When the BaNi2As2 (001) surface in C2/m (7.8 Å slab) is calculated with DFT-r2SCAN, the work function is 4.13 eV.
We ran DFT-PBE on 2H-Si0.5Ge0.5 and found that its computed band gap is 0.38 eV. When Si0.5Ge0.5 (alloy, amorphous) is measured, the optical gap is 1.43 eV (film, hydrogenated a-Si,Ge:H, about 50 at.% Ge, magnetron sputtered, Tauc plot).
When RhCo in P-6m2 is calculated with DFT-PBEsol, the bulk modulus is 244 GPa.
We ran RPBE on a (101) film of NiCu (about 8 Å thick ({111} on the underlying cubic axes), with Ru for the outermost Cu) and found that its density of states within about 0.2 eV of the Fermi level is 1.476 states/eV per atom.
When the AlVC2 (11-20) surface in R3m (6.5 Å slab) is calculated with DFT-PBE, the ionization potential is 4.44 eV.
We ran DFT-PBEsol on the CoAl2 (11-20) surface in P-3m1 (4.1 Å slab) and found that its density of states within about 0.2 eV of the Fermi level is 0.905 states/eV per atom, its spin polarisation near the Fermi level is -47.50 % and its largest spin moment on one atom is 1.400 μB.
We ran PBE+D3(BJ) on RbF in Fm-3m and found that its computed smallest direct gap is 5.720 eV. Experimentally, RbF (Fm-3m) has a band gap of 10.0 eV (approximate value).
We ran DFT-PBEsol on the CoCuAl (110) surface in F-43m (3.9 Å slab) and found that its computed band gap is 0.00 eV.
When PtCuGaAs in P3m1 is calculated with MACE-MPA-0 (machine-learned potential), the energy of formation is -0.28 eV per atom.
We ran DFT-PBE on a 2D form of ordered GaTe0.5S0.5 and found that its lattice constant a is 3.898 Å, its mean distance to the nearest neighbour is 2.504 Å, its height between the outermost atoms is 4.822 Å and its mean distance from S to its 3 nearest neighbours is 2.450 Å.
We ran PBE+D3(BJ) on P substituting for Se in Mo2S2SeTe in P3m1 (1 in 4) and found that its substitution energy is 0.96 eV.
We ran DFT (LDA) on epsilon-TiO (remark: doubtful) and found that its density of states within about 0.2 eV of the Fermi level is 0.135 states/eV per atom.
We ran PBE+D3(BJ) on ZrSnSe4 in C2/m and found that its lattice constant a is 13.59 Å, its lattice constant b is 3.769 Å and its lattice constant c is 6.693 Å.
We ran SevenNet-0+D3(BJ) (machine-learned potential) on a neutral native oxygen interstitial in Sn2GeSiO8 in Cmm2 (pure-element reservoirs, 24-atom supercell) and found that its defect formation energy is 2.25 eV.
We ran DFT (LDA) on cadmium replacing aluminum (site 1 of 4) in RhCo3Ni4Al8 in P4/mmm (6.25% Cd doping) and found that its density of states within about 0.4 eV of the Fermi level is 0.496 states/eV per atom.
We ran DFT-r2SCAN on the BaZrO3 (100) surface in I4/mcm (6.0 Å slab) and found that its electron affinity is 0.87 eV.
When a sheet of InSbSe3 in R3m (1 layer) is calculated with DFT-HSE06 (remark: doubtful), the electron affinity is 4.37 eV.
We ran DFT-PBE on RuSe2 in Pa-3 and found that its highest zone-centre vibration of the computed cell is 267.5 cm⁻¹.
When the AlBN2 (11-20) surface in P3m1 (5.7 Å slab) is calculated with r2SCAN+rVV10, the electron affinity is 2.49 eV.
We ran DFT (LDA) on ordered Al0.25In0.75 in I4/mmm (remark: doubtful: the cell and its end members may not have kept one structure) and found that its energy of mixing from In and Al in the I4/mmm structure is 109.3 meV/atom.
When W4Se5Te3 in P3m1 is calculated with optB88-vdW, the energy of formation is -0.29 eV per atom.
When the ordered W0.5Mo0.5 (001) surface in Pmmm (6.7 Å slab) is calculated with DFT-PBEsol, the work function is 4.83 eV.
When PtNiSi2 in Pmc21 is calculated with DFT-PBEsol, the density of states within about 0.2 eV of the Fermi level is 0.232 states/eV per atom.
When NbSnS3Se in Cm is calculated with r2SCAN+SOC, the computed band gap is 0.00 eV.